Simulation summary

PET-OMat-S (machine-learned potential) predicts that Pt2CoPdNi4Si4 (space group Amm2) has a min. optical phonon freq. at Γ (imag. as negative) of 82.11 cm⁻¹.
optB88-vdW gives Ge2 S1 Te1 (space group R3m) (+0.75% biaxial strain in the (0001) plane) a min. optical phonon freq. at Γ (imag. as negative) of 58.16 cm⁻¹.
MACE-MPA-0 (machine-learned potential) predicts that Se4 Y1 Zr2 (space group P2/m) has a min. optical phonon freq. at Γ (imag. as negative) of -33.50 cm⁻¹.
DFT (PBEsol) predicts that Pd4AuCuSn2 (space group Pmmm) has a min. optical phonon freq. at Γ (imag. as negative) of 55.48 cm⁻¹.
SevenNet-0 (machine-learned potential) predicts that Ni1 Si2 Zr1 (space group Pmn2_1) has a min. optical phonon freq. at Γ (imag. as negative) of 104.8 cm⁻¹.
PET-OMAD-S (machine-learned potential) gives Ga2Al4N3As3 (space group Cm) (remark: doubtful: this method may have relaxed the cell to another structure than the given one) a min. optical phonon freq. at Γ (imag. as negative) of 55.26 cm⁻¹.
SevenNet-l3i5 (machine-learned potential) gives Cd4 Se5 Zn1 (space group R-3m) a min. optical phonon freq. at Γ (imag. as negative) of -52.43 cm⁻¹.
PET-OMat-S (machine-learned potential) gives Zr2NbMn2 (space group Immm) a min. optical phonon freq. at Γ (imag. as negative) of 85.92 cm⁻¹.
SevenNet-0 (machine-learned potential) predicts that Cr1 Na3 O4 (space group I-42m) has a min. optical phonon freq. at Γ (imag. as negative) of 118.1 cm⁻¹.
SevenNet-0+D3(BJ) (machine-learned potential) gives Co1 H6 Rb1 Zn1 (space group P312) (remark: doubtful: it relaxed to a cell whose proportions differ from the given one's by over 8%) a min. optical phonon freq. at Γ (imag. as negative) of 80.29 cm⁻¹.
PET-OMat-S (machine-learned potential) gives K2 Tl3 (space group I4/mmm) a min. optical phonon freq. at Γ (imag. as negative) of -29.84 cm⁻¹.
MEAM (force field) gives Co1 Fe5 Ni1 (space group Cm) a min. optical phonon freq. at Γ (imag. as negative) of 137.5 cm⁻¹.
SevenNet-l3i5 (machine-learned potential) gives Cd3 Te5 Zn2 (space group R3m) a min. optical phonon freq. at Γ (imag. as negative) of 22.07 cm⁻¹.
hybrid DFT (HSE06) predicts that Co1 Ga4 La2 Ru3 (space group P-4m2) has a min. optical phonon freq. at Γ (imag. as negative) of 55.26 cm⁻¹.
r2SCAN+D3(BJ) gives C26H16 (space group P-1) (at 0.5 GPa) a min. optical phonon freq. at Γ (imag. as negative) of 52.70 cm⁻¹.
EAM (force field) predicts that Ag2 Ni1 (space group P-3m1) has a min. optical phonon freq. at Γ (imag. as negative) of 63.99 cm⁻¹.
MACE-MPA-0 (machine-learned potential) gives Fe3 Mo5 (space group Cmmm) a min. optical phonon freq. at Γ (imag. as negative) of 61.48 cm⁻¹.
DFT-LDA gives I6 Pb1 Pd1 (space group R-3m) a min. optical phonon freq. at Γ (imag. as negative) of -47.69 cm⁻¹.
SevenNet-l3i5 (machine-learned potential) gives PtNi2Pb4 (space group R-3m) a min. optical phonon freq. at Γ (imag. as negative) of 43.92 cm⁻¹.
HSE06+D3(BJ) gives C10H16N4O4 (space group P21/c) (at 3 GPa) a min. optical phonon freq. at Γ (imag. as negative) of 22.41 cm⁻¹.
DFT (PBEsol) predicts that Al1 Ni1 Ru2 (space group P4/mmm) has a min. optical phonon freq. at Γ (imag. as negative) of 56.39 cm⁻¹.
PET-OMAD-S (machine-learned potential) predicts that Ba1 Pd2 Si1 (space group P6_3/mmc) has a min. optical phonon freq. at Γ (imag. as negative) of 32.50 cm⁻¹.
PET-OMat-S (machine-learned potential) gives TaCo4Ge6 (space group I-42m) a min. optical phonon freq. at Γ (imag. as negative) of 41.56 cm⁻¹.
PET-OMAD-S (machine-learned potential) gives Ge2 Si1 Sn2 (space group Cm) a min. optical phonon freq. at Γ (imag. as negative) of 37.75 cm⁻¹.
r2SCAN+D3(BJ) predicts that C24H20O4 (space group P2_1/c) has a min. optical phonon freq. at Γ (imag. as negative) of 37.32 cm⁻¹.
DFT (PBEsol) gives a sheet of B2NAs a min. optical phonon freq. at Γ (imag. as negative) of 161.8 cm⁻¹.
r2SCAN+D3(BJ) gives C8H8Br4 (space group P2_1/c) a min. optical phonon freq. at Γ (imag. as negative) of 29.84 cm⁻¹.
PET-OMAD-S+D3(BJ) (machine-learned potential) gives CHN (space group I4mm) (at 4 GPa) a min. optical phonon freq. at Γ (imag. as negative) of 287.3 cm⁻¹.
SevenNet-l3i5 (machine-learned potential) predicts that As4 B5 Sb1 (space group R3m) has a min. optical phonon freq. at Γ (imag. as negative) of 65.43 cm⁻¹.
HSE06+D3(BJ) gives C2 Cl4 N3 P1 (space group Cmcm) a min. optical phonon freq. at Γ (imag. as negative) of 34.69 cm⁻¹.
DFT (PBEsol) gives Co3 Mn1 Pd2 (space group C2/m) a min. optical phonon freq. at Γ (imag. as negative) of 104.5 cm⁻¹.
MACE-MPA-0 (machine-learned potential) predicts that Al4 Fe1 Mn4 Ni4 Ru3 (space group P-43m) has a min. optical phonon freq. at Γ (imag. as negative) of 110.1 cm⁻¹.